Simulation summary

AlH3Cl/Co(0001) by rev-vdW-DF2 -> nearest-neighbour Al_ads–Co_surf distance 2.38 angstrom, nearest-neighbour H_ads–Co_surf distance 1.55 angstrom, length of the Al–Cl bond in the adsorbed state 2.10 angstrom, longest aluminum-hydrogen bond length in the adsorbate 1.93 angstrom
AlH2 adsorbed on the Al/Co-terminated CoAl(110) surface by rev-vdW-DF2 -> nearest-neighbour Al_ads–Co_surf distance 2.33 angstrom, shortest bond from adsorbate Al to surface Al 2.79 angstrom, nearest-neighbour H_ads–Co_surf distance 1.53 angstrom, longest aluminum-hydrogen bond length in the adsorbate 1.97 angstrom